DFT results

Task: estimate the PBE0-D3(BJ) result for the gas-phase reaction WF2(OH)4 → WF2(OH)3 + OH.
Answer: d(W-O) to the leaving ligand in the reactant 1.906 Å, total WMBO to the leaving ligand 0.88, reciprocal of the compliance constant of the bond that breaks 294 N/m, net Bader charge on the leaving group in the reactant -0.54 e and electronic bond dissociation energy without fragment relaxation 462 kJ mol⁻¹

Task: estimate the PBE0-D3(BJ) result for the gas-phase reaction WO3 → WO2 + O.
Answer: d(W-O) to the leaving ligand in the reactant 1.710 Å, total WMBO to the leaving ligand 1.78, reciprocal of the compliance constant of the bond that breaks 847 N/m, net Bader charge on the leaving group in the reactant -0.90 e and electronic bond dissociation energy without fragment relaxation 595 kJ mol⁻¹

Task: estimate the PBE0-D3(BJ) result for the gas-phase reaction WCl(OH)5 → WCl(OH)4 + OH.
Answer: d(W-O) to the leaving ligand in the reactant 1.928 Å, total WMBO to the leaving ligand 0.82, reciprocal of the compliance constant of the bond that breaks 297 N/m, net Bader charge on the leaving group in the reactant -0.58 e and electronic bond dissociation energy without fragment relaxation 451 kJ mol⁻¹

Task: estimate the PBE0-D3(BJ) result for the gas-phase reaction WO(OiPr)4 → WO(OiPr)3 + OiPr.
Answer: d(W-O) to the leaving ligand in the reactant 1.897 Å, total WMBO to the leaving ligand 0.83, reciprocal of the compliance constant of the bond that breaks 348 N/m, net Bader charge on the leaving group in the reactant -0.55 e and electronic bond dissociation energy without fragment relaxation 455 kJ mol⁻¹

Q: What does PBE0-D3(BJ) give for the gas-phase reaction WO(OtBu)4 → WO(OtBu)3 + OtBu?
A: The d(W-O) to the leaving ligand in the reactant is 1.892 Å, the total WMBO to the leaving ligand is 0.84, the reciprocal of the compliance constant of the bond that breaks is 338 N/m, the net Bader charge on the leaving group in the reactant is -0.55 e and the electronic bond dissociation energy without fragment relaxation is 460 kJ mol⁻¹.

Q: What does PBE0-D3(BJ) give for the gas-phase reaction W(OEt)5 → W(OEt)4 + OEt?
A: The d(W-O) to the leaving ligand in the reactant is 1.938 Å, the total WMBO to the leaving ligand is 0.79, the reciprocal of the compliance constant of the bond that breaks is 326 N/m, the net Bader charge on the leaving group in the reactant is -0.59 e and the electronic bond dissociation energy without fragment relaxation is 473 kJ mol⁻¹.

Q: What does PBE0-D3(BJ) give for the gas-phase reaction WOCl4(OH2) → WOCl4 + H2O?
A: The d(W-O) to the leaving ligand in the reactant is 2.420 Å, the total WMBO to the leaving ligand is 0.18, the reciprocal of the compliance constant of the bond that breaks is 52 N/m, the net Bader charge on the leaving group in the reactant is 0.04 e and the electronic bond dissociation energy without fragment relaxation is 75 kJ mol⁻¹.

Q: What does PBE0-D3(BJ) give for the gas-phase reaction WO2(OH)2 → WO2(OH) + OH?
A: The d(W-O) to the leaving ligand in the reactant is 1.875 Å, the total WMBO to the leaving ligand is 0.89, the reciprocal of the compliance constant of the bond that breaks is 442 N/m, the net Bader charge on the leaving group in the reactant is -0.55 e and the electronic bond dissociation energy without fragment relaxation is 512 kJ mol⁻¹.

Task: estimate the PBE0-D3(BJ) result for the gas-phase reaction WO2Cl2 → WOCl2 + O.
Answer: d(W-O) to the leaving ligand in the reactant 1.687 Å, total WMBO to the leaving ligand 1.84, reciprocal of the compliance constant of the bond that breaks 936 N/m, net Bader charge on the leaving group in the reactant -0.85 e and electronic bond dissociation energy without fragment relaxation 721 kJ mol⁻¹

Q: What does PBE0-D3(BJ) give for the gas-phase reaction WF6(OMe2) → WF6 + Me2O (remark: a ligand is only loosely held)?
A: The d(W-O) to the leaving ligand in the reactant is 3.672 Å, the total WMBO to the leaving ligand is 0.00, the net Bader charge on the leaving group in the reactant is 0.01 e and the electronic bond dissociation energy without fragment relaxation is 14 kJ mol⁻¹.